{"formula": "rhombohedral I₆Li₂RbSb", "sg": "R3̄, No. 148", "xc": "r2SCAN with spin–orbit coupling", "SOC-corrected r2SCAN band gap [eV]": 2.58}
{"formula": "Ta5Ga4", "sg": "P63/mcm", "xc": "r²SCAN", "average Bader volume per Ta atom [Å^3]": 16.1, "average Bader volume per Ga atom [Å^3]": 16.5}
{"formula": "Na2ZrI6", "sg": "R-3", "xc": "r2SCAN+rVV10", "calculated bandgap [eV]": 2.05}
{"formula": "tetragonal Pd₄Pt", "sg": "I4/m, No. 87", "xc": "r²SCAN", "ħω_p [eV]": 5.98, "root-mean-square Fermi velocity [×10⁵ m/s]": 3.99, "ρλ [×10⁻¹⁶ Ω m²]": 7.16, "minimum plasma energy ħω_p [eV]": 5.93, "maximum Drude plasma frequency [eV]": 6.08, "figure of merit ρλ along the optimal transport axis [×10⁻¹⁶ Ω m²]": 7.11}
{"formula": "tetragonal Al₃FeSi₂", "sg": "I4cm, No. 108", "xc": "r²SCAN", "λ at the reflectance dip [nm]": 510, "reflectivity at the bottom of the spectral dip [%]": 50}
{"formula": "monoclinic AlBr₃NS", "sg": "P2₁/c, No. 14", "xc": "r2SCAN+rVV10", "elastic stiffness constant C11 [GPa]": 42.7, "elastic stiffness constant C12 [GPa]": 9.7, "elastic stiffness constant C13 [GPa]": 7.8, "elastic stiffness constant C22 [GPa]": 18.5, "elastic stiffness constant C23 [GPa]": 9.6, "elastic stiffness constant C33 [GPa]": 16.9}
{"formula": "BaZr(PO4)2", "sg": "P-3", "xc": "r²SCAN", "formation enthalpy [eV atom⁻¹]": -3.08}
{"formula": "Y2Rh5Ge2Bi", "sg": "P4/mbm", "xc": "r²SCAN", "4p orbital population per Ge atom (occupied states)": 2.7, "occupied Ge 4p band centre relative to E_F [eV]": -4.59, "6s orbital population per Bi atom (occupied states)": 1.7, "occupied Bi 6s band centre relative to E_F [eV]": -11.76, "6p orbital population per Bi atom (occupied states)": 3.2, "occupied Bi 6p band centre relative to E_F [eV]": -4.02}
{"formula": "tetragonal Y₄Zn₅Zr", "sg": "P4/mmm, No. 123", "xc": "r²SCAN", "density of states at the Fermi level [per eV per atom]": 0.76}
{"formula": "tetragonal AuGa₇La₂", "sg": "P4̄m2, No. 115", "xc": "r²SCAN", "ħω_p [eV]": 2.77, "root-mean-square Fermi velocity [×10⁵ m/s]": 6.05, "ρλ [×10⁻¹⁶ Ω m²]": 42.1, "minimum plasma energy ħω_p [eV]": 1.65, "maximum Drude plasma frequency [eV]": 3.19, "figure of merit ρλ along the optimal transport axis [×10⁻¹⁶ Ω m²]": 33.4}
{"formula": "rhombohedral Li₄SmTe₈Y₃", "sg": "R3̄m, No. 166", "xc": "r2SCAN+rVV10 shifted to the HSE06 gap", "n_⊥c (λ = 589 nm)": 3.24, "refractive index for 589 nm light polarised parallel to the c-axis": 3.00}
{"formula": "tetragonal K₂MoNpO₆", "sg": "I4/mmm, No. 139", "xc": "r2SCAN+U", "3p orbital population per K atom (occupied states)": 6.0, "VBM-referenced center of mass of the occupied K 3p partial DOS [eV]": -12.63, "6d orbital population per Np atom (occupied states)": 1.7, "VBM-referenced center of mass of the occupied Np 6d partial DOS [eV]": -4.26, "5f orbital population per Np atom (occupied states)": 3.6, "VBM-referenced center of mass of the occupied Np 5f partial DOS [eV]": -2.63}
{"formula": "orthorhombic Ga₃Pt₅Sr", "sg": "Cmcm, No. 63", "xc": "r²SCAN", "avg. Bader charge (Sr) [e]": 1.50, "avg. Bader charge (Pt) [e]": -0.72, "avg. Bader charge (Ga) [e]": 0.70}
{"formula": "Na2AmAtO6", "sg": "R-3", "xc": "r²SCAN", "magnitude of m_s(Am) with SOC [μ_B]": 3.89}
{"formula": "monoclinic ordered BaTe₀.₅Se₂.₅", "sg": "Cm, No. 8", "xc": "r2SCAN+rVV10", "avg. Bader charge (Ba) [e]": 1.48, "avg. Bader charge (Te) [e]": 0.25, "avg. Bader charge (Se) [e]": -0.64}
{"formula": "CsK3Sb2O5", "sg": "Cm", "xc": "r²SCAN", "formation enthalpy [eV atom⁻¹]": -1.65}
{"formula": "AgV2(PO4)3", "sg": "R-3c", "xc": "r2SCAN+U", "bandgap pressure coefficient α_P [meV/GPa]": -3.1, "calculated band gap volume deformation potential [eV]": 0.46, "calculated V(∂E_g^dir/∂V) [eV]": 0.48, "slope of ln(magnetic moment) vs. ln(volume)": 0.37, "K [GPa]": 145}
{"formula": "tetragonal AgCa₂Rh₄Sb₃", "sg": "P4̄m2, No. 115", "xc": "r²SCAN", "CIELAB lightness": 77, "a*": 1, "b*": 5, "chroma C*": 5}
{"formula": "tetragonal LaMg₄Y₅", "sg": "P4/mmm, No. 123", "xc": "r²SCAN", "slope of ln(magnetic moment) vs. ln(volume)": 2.49, "K [GPa]": 38.4}
{"formula": "rhombohedral Br₆Li₂Tc", "sg": "R3̄, No. 148", "xc": "r2SCAN+rVV10", "calculated minimum direct energy gap [eV]": 1.86}
{"formula": "monoclinic Cl₂Eu₃O₆Se₂", "sg": "C2, No. 5", "xc": "r²SCAN", "μ_0M [T]": 1.03}
{"formula": "ZrCo4Zn8", "sg": "I4/mmm", "xc": "r²SCAN", "mean atomic volume [Å3/atom]": 13.5}
{"formula": "orthorhombic F₆HfSr", "sg": "Cmme, No. 67", "xc": "r²SCAN", "formation enthalpy [eV atom⁻¹]": -4.18}
{"formula": "tetragonal AlHf₂Ru₃", "sg": "P4/mmm, No. 123", "xc": "r²SCAN", "Hf-5d N(E_F) per eV per Hf atom": 0.27, "Ru-4d N(E_F) per eV per Ru atom": 0.28, "Al-3p N(E_F) per eV per Al atom": 0.21}
{"formula": "BaV2O5(SeO3)", "sg": "Pnma", "xc": "r2SCAN shifted to the HSE06 gap", "n_a(589 nm)": 2.20, "n (E ∥ b, λ = 589 nm)": 2.21, "refractive index for 589 nm light polarised parallel to the c-axis": 2.11}
{"formula": "orthorhombic B₂Os₂Th", "sg": "Fddd, No. 70", "xc": "r²SCAN", "Im ε_inter at ħω = 3 eV": 16, "Im ε_inter at ħω = 5 eV": 12}
{"formula": "tetragonal BiInNi₂Ti₂", "sg": "I4̄2d, No. 122", "xc": "r²SCAN", "electric field gradient V_zz at Ti [×10²¹ V/m²]": -1.64, "asymmetry parameter η of the Ti EFG tensor": 0.99, "Ti NQCC (absolute value) [MHz]": 9.79, "highest pure quadrupole resonance frequency of titanium [MHz]": 1.88, "electric field gradient V_zz at Ni [×10²¹ V/m²]": 2.90, "asymmetry parameter η of the Ni EFG tensor": 0.94}
{"formula": "triclinic ITaTe₄", "sg": "P1̄, No. 2", "xc": "r2SCAN shifted to the HSE06 gap with spin–orbit coupling", "n_a(589 nm)": 2.30, "refractive index at 589 nm in a direction 32° from the b axis": 3.64, "refractive index at 589 nm at 58° to the c axis": 4.82}
{"formula": "monoclinic BNaO₁₄S₄", "sg": "P2₁/c, No. 14", "xc": "r²SCAN", "electric field gradient V_zz at Na [×10²¹ V/m²]": 0.53, "asymmetry parameter η of the Na EFG tensor": 0.96, "Na NQCC (absolute value) [MHz]": 1.34, "highest pure quadrupole resonance frequency of sodium [MHz]": 0.768, "electric field gradient V_zz at B [×10²¹ V/m²]": -0.33, "asymmetry parameter η of the B EFG tensor": 0.71}
{"formula": "triclinic C₁₅H₉Br₃N₂O₂", "sg": "P1, No. 1", "xc": "HSE", "calculated bandgap [eV]": 4.02}
{"formula": "hexagonal Al₃CaPt₂", "sg": "P6/mmm, No. 191", "xc": "r²SCAN", "avg. Bader charge (Ca) [e]": 1.42, "avg. Bader charge (Pt) [e]": -3.11, "avg. Bader charge (Al) [e]": 1.60}
{"formula": "rhombohedral Ca₂O₁₆Ti₇", "sg": "R3̄, No. 148", "xc": "r²SCAN", "electron effective mass in the ab plane [m_e]": 11, "electron mass parallel to the c-axis [m_e]": 3.8}